Calculated properties

MnFeAs [P-62m], (10-10) surface, 10.7 Å film | HSE (remark: doubtful: it includes the strain energy of another functional's geometry) | specific surface energy: 0.73 J/m²
Sc$_{3}$ZnN [#167], (10$\bar{1}$0) facet, film 7.1 angstroms in thickness | PET-OMAD-S+D3(BJ) (machine-learned potential) | specific surface energy: 2.24 J/m²
KZrF$_{5}$ [#71], (001) facet, film 4.6 angstroms in thickness | HSE | CBM depth below vacuum: 2.58 eV
Zr$_{3}$TiS$_{8}$ [#166], two-dimensional (2D) nanosheet, thickness of 2 layers | HSE12s | theoretical minimum vertical band gap: 1.485 eV
In$_{5}$Al$_{3}$As$_{8}$ [#8], neutral In monovacancy (site 2 of 5), 32-atom host supercell, chemical potentials taken from the elemental phases | HSE (remark: doubtful: it includes the strain energy of another functional's geometry) | formation energy: 4.13 eV
Mn$_{3}$Rh, thin film exposing the (111) face, thickness ~8 Å, Fe replacing the outermost Mn atoms | GGA-PBEsol (remark: doubtful) | DOS near E$_{F}$ (about ±0.2 eV): 1.262 states/eV per atom | electron spin polarization in an energy window around E$_{F}$: -17.71 % | largest local spin magnetic moment μ$_{spin}$: 2.108 Bohr magnetons
BaPd$_{2}$Sb$_{2}$ [#129], Pb atom occupying a Sb lattice site (4-fold site), site fraction 1/12 | GGA-PBEsol (remark: doubtful: it relaxed to a cell whose proportions differ from the given one's by over 8%) | DOS near E$_{F}$ (about ±0.4 eV): 0.517 states/eV per atom
CdHg$_{2}$Se$_{3}$ [#9], (010) facet, film 6.5 angstroms in thickness | HSE | ionization potential: 5.81 eV
LaRhP [#109], (110) facet, film 7.2 angstroms in thickness | GGA-PBEsol | work function: 3.53 eV
Hf$_{4}$Zr$_{3}$C$_{7}$ [#160], neutral C monovacancy (site 5 of 7), 42-atom host supercell, chemical potentials taken from the elemental phases | r2SCAN+SOC (remark: doubtful: it includes the strain energy of another functional's geometry) | formation energy: 1.25 eV
LiCuAl$_{2}$Se$_{4}$ [#121], neutral Li monovacancy, 32-atom simulation cell | r²SCAN | avg. 1NN radial relaxation around the defect (+ outward, − inward): -0.111 Å | displacement d$_{max}$ of the most displaced host atom: 0.111 Å
CeNiAlSi3 [Cmcm] | LDA (remark: doubtful: the average over energy may be far from the value at the Fermi level itself, and can even change the other way) | DOS near E$_{F}$ (about ±0.4 eV): 0.944 states/eV per atom